Calculated properties

- Ba2Mg2As2O (I4/mmm): r2SCAN0 calculated smallest direct gap 1.946 eV